First-principles data

compound & space group & functional & remark & formation energy [eV atom⁻¹] & experiment \\
\hline
tetragonal MnZnSe2 & P-4m2 & HSE06 & not the ground state; doubtful: it includes the strain energy of another functional's geometry & -0.79 & - \\
tetragonal In4Ga3AlP8 & P-4m2 & GGA-PBEsol & - & -0.31 & - \\
trigonal Mg3Pd4In2 & P-3m1 & HSE06 & doubtful: it includes the strain energy of another functional's geometry & -0.76 & - \\
Zn4SnGeO8 & C2/m & MACE-MPA-0 (machine-learned potential) & - & -1.59 & - \\
TaNbAs2 & Imm2 & GGA-PBEsol & - & -0.68 & - \\
tetragonal Pt2AuAl & P4/mmm & optB88-vdW & - & -0.58 & - \\
rhombohedral tetraindium triselenide & R-3m & vdW-DF3-opt1 & - & -0.42 & - \\
tetragonal Y4LaAl5 & P4/mmm & HSE06 & - & -0.48 & - \\
trigonal GeSn2C3 & P3m1 & GGA-PBEsol & - & 0.69 & - \\
rhombohedral Sb6O8S & R-3 & optPBE-vdW & - & -1.32 & - \\
orthorhombic MoInO4 & Cmmm & r²SCAN & - & -1.96 & - \\
orthorhombic NbTi2C2N & Amm2 & r²SCAN & - & -0.67 & - \\
monoclinic Bi2OTe2 & C2/m & r2SCAN+rVV10 & doubtful: it includes the strain energy of another functional's geometry & -0.58 & - \\
rhombohedral calcium metagermanate & R-3 & TM & - & -2.38 & CaGeO3 (triclinic, P-1): formation enthalpy = -1285.3 kJ/mol (298 K) \\
monoclinic Cu2TiSTe2 & C2/m & r²SCAN & - & -0.64 & - \\
monoclinic BeZnCdTe3 & Cc & GGA-PBEsol & - & -0.36 & - \\
tetragonal Ti3TaMoAl & I4/mmm & OFR2 & - & -0.14 & - \\
orthorhombic Be4Se3O & Amm2 & MACE-MPA-0 (machine-learned potential) & - & -1.01 & - \\
tetragonal CoNiAl2 & P4/mmm & RPA@PBEsol & doubtful: it includes the strain energy of another functional's geometry & -0.55 & - \\
hexagonal V2GaN & P6_3/mmc & HSE06 & doubtful: it includes the strain energy of another functional's geometry & -0.82 & - \\
monoclinic Ba2ZnAsSb & P2_1/m & MACE-MPA-0 (machine-learned potential) & - & -0.89 & - \\
rhombohedral Au5Sn & R32 & mBEEF & doubtful: it includes the strain energy of another functional's geometry & -0.05 & formation enthalpy = -34.8 kJ/mol (ζ′, hcp) \\
cubic Ti2TaAl & Fm-3m & HSE06 & doubtful: it includes the strain energy of another functional's geometry & -0.16 & - \\
Y2Zr2PbSb & Imma & vdW-DF-C09 & doubtful: it includes the strain energy of another functional's geometry & -0.68 & - \\
orthorhombic aluminum orthophosphate & Cmmm & HSE06 & doubtful: it includes the strain energy of another functional's geometry & -2.49 & AlPO4 (phase not stated): formation enthalpy = -1733.8 kJ/mol (single crystal, 298 K) \\
tetragonal Ca2CuAl7 & P4mm & HSE06 & - & -0.28 & - \\
tetragonal Sc2TiPtN & P4/mmm & HSE06 & doubtful: it includes the strain energy of another functional's geometry & -1.37 & - \\
monoclinic Ra3Sr3SO5 & Cm & LDA & doubtful: it includes the strain energy of another functional's geometry & -2.66 & - \\
tetragonal HfCoGa5 & P4/mmm & r²SCAN & - & -0.35 & - \\
monoclinic Fr2Rb3KH6 & Cm & PET-MAD-S 1.6 (machine-learned potential) & - & -0.19 & - \\
tetragonal VRu & P4/mmm & LDA & - & -0.21 & - \\
monoclinic RbCs4F5 & C2/m & r²SCAN & - & -2.86 & - \\